DFT results

o-zirconium ruthenium phosphide (r²SCAN meta-GGA geometry, axes labelled c, a, b from longest to shortest) was studied in LAK + Boltzmann transport with a constant mean free path (remark: the same calculation in r2SCAN missed its lab check), where its ordinary weak-field Hall coefficient at 295 K (negative if electron-like) (field along a) equals -1.05 ×10⁻¹⁰ m³/C, its ordinary weak-field Hall coefficient at 295 K (negative if electron-like) (field along b) equals 0.533 ×10⁻¹⁰ m³/C, its ordinary weak-field Hall coefficient at 295 K (negative if electron-like) (field along c) equals -0.131 ×10⁻¹⁰ m³/C and its ordinary weak-field Hall coefficient at 295 K (negative if electron-like) (averaged over directions) equals -0.215 ×10⁻¹⁰ m³/C. Au₃Cd₅ [I4/mcm] (structure optimized with r2SCAN) was studied in r2SCAN with spin–orbit coupling + Boltzmann transport with a constant mean free path (remark: the same calculation in r2SCAN missed its lab check), where its ordinary weak-field Hall coefficient at 295 K (negative if electron-like) (field along a) equals -4.10 ×10⁻¹⁰ m³/C, its ordinary weak-field Hall coefficient at 295 K (negative if electron-like) (field along c) equals -8.65 ×10⁻¹⁰ m³/C and its ordinary weak-field Hall coefficient at 295 K (negative if electron-like) (averaged over directions) equals -5.62 ×10⁻¹⁰ m³/C. Within LAK + Boltzmann transport with a constant relaxation time, Zr3Au2Al [Fd-3m] (r2SCAN structure) (remark: the same calculation in r2SCAN missed its lab check on Hall coefficients for a constant mean free path) is found to have an ordinary weak-field Hall coefficient at 295 K (negative if electron-like) of 16.2 ×10⁻¹⁰ m³/C. ZrNiBi [F-43m] (r2SCAN structure) was studied in r2SCAN + Boltzmann transport with a constant relaxation time (remark: this method missed its lab check on Hall coefficients for a constant mean free path), where its ordinary weak-field Hall coefficient at 295 K (negative if electron-like) equals -2.90 ×10⁻¹⁰ m³/C. Within HSE06 + Boltzmann transport with a constant mean free path, AsCuSiZr [P4/nmm] (structure optimized with r2SCAN) (remark: the same calculation in r2SCAN missed its lab check; a component's sign depends on the scattering that is assumed; so anisotropic that a polycrystal's value can lie far from the mean) is found to have an ordinary weak-field Hall coefficient at 295 K (negative if electron-like) (field along a) of -10.8 ×10⁻¹⁰ m³/C, an ordinary weak-field Hall coefficient at 295 K (negative if electron-like) (field along c) of -0.396 ×10⁻¹⁰ m³/C and an ordinary weak-field Hall coefficient at 295 K (negative if electron-like) (averaged over directions) of -7.33 ×10⁻¹⁰ m³/C. Within PBEsol + Boltzmann transport with a constant relaxation time, Pt₃Tl₂ [P6₃/mmc] (structure optimized with r2SCAN) (remark: the same calculation in r2SCAN missed its lab check on Hall coefficients for a constant mean free path; the mean Hall coefficient's sign depends on the scattering that is assumed) is found to have an ordinary weak-field Hall coefficient at 295 K (negative if electron-like) (field along a) of -19.4 ×10⁻¹⁰ m³/C, an ordinary weak-field Hall coefficient at 295 K (negative if electron-like) (field along c) of 69.1 ×10⁻¹⁰ m³/C and an ordinary weak-field Hall coefficient at 295 K (negative if electron-like) (averaged over directions) of 10.1 ×10⁻¹⁰ m³/C. L12 Ir₃Ta [Pm-3m] (structure optimized with r2SCAN) was studied in r2SCAN with spin–orbit coupling + Boltzmann transport with a constant mean free path (remark: the same calculation in r2SCAN missed its lab check), where its ordinary weak-field Hall coefficient at 295 K (negative if electron-like) equals 0.654 ×10⁻¹⁰ m³/C. Within r2SCAN + Boltzmann transport with electron-phonon scattering, B2 LuRh (remark: this method missed its lab check on Hall coefficients for a constant mean free path; may not be converged) is found to have an ordinary weak-field Hall coefficient at 295 K (negative if electron-like) of 1.05 ×10⁻¹⁰ m³/C and a phonon-limited Hall mobility at 295 K of 31 cm²/(V s). Within LAK + Boltzmann transport with a constant relaxation time, B₂GaRh₅Sc₂ [P4/mbm] (structure optimized with r2SCAN) (remark: the same calculation in r2SCAN missed its lab check on Hall coefficients for a constant mean free path; so anisotropic that a polycrystal's value can lie far from the mean) is found to have an ordinary weak-field Hall coefficient at 295 K (negative if electron-like) (field along a) of 6.14 ×10⁻¹⁰ m³/C, an ordinary weak-field Hall coefficient at 295 K (negative if electron-like) (field along c) of 15.6 ×10⁻¹⁰ m³/C and an ordinary weak-field Hall coefficient at 295 K (negative if electron-like) (averaged over directions) of 9.30 ×10⁻¹⁰ m³/C. Within LAK + Boltzmann transport with a constant mean free path, AlLi₂Rh [F-43m] (structure optimized with r2SCAN) (remark: the same calculation in r2SCAN missed its lab check; the mean Hall coefficient's sign depends on the scattering that is assumed) is found to have an ordinary weak-field Hall coefficient at 295 K (negative if electron-like) of -0.210 ×10⁻¹⁰ m³/C. L10 PdZn [P4/mmm] (r2SCAN structure) was studied in r2SCAN + Boltzmann transport with a constant relaxation time (remark: this method missed its lab check on Hall coefficients for a constant mean free path; the mean Hall coefficient's sign depends on the scattering that is assumed; so anisotropic that a polycrystal's value can lie far from the mean), where its ordinary weak-field Hall coefficient at 295 K (negative if electron-like) (field along a) equals -0.179 ×10⁻¹⁰ m³/C, its ordinary weak-field Hall coefficient at 295 K (negative if electron-like) (field along c) equals 1.19 ×10⁻¹⁰ m³/C and its ordinary weak-field Hall coefficient at 295 K (negative if electron-like) (averaged over directions) equals 0.278 ×10⁻¹⁰ m³/C. NbReSi [P-62m] (structure optimized with r2SCAN) was studied in r2SCAN with spin–orbit coupling + Boltzmann transport with a constant relaxation time (remark: the same calculation in r2SCAN missed its lab check on Hall coefficients for a constant mean free path; so anisotropic that a polycrystal's value can lie far from the mean), where its ordinary weak-field Hall coefficient at 295 K (negative if electron-like) (field along a) equals -3.43 ×10⁻¹⁰ m³/C, its ordinary weak-field Hall coefficient at 295 K (negative if electron-like) (field along c) equals -4.58 ×10⁻¹⁰ m³/C and its ordinary weak-field Hall coefficient at 295 K (negative if electron-like) (averaged over directions) equals -3.81 ×10⁻¹⁰ m³/C.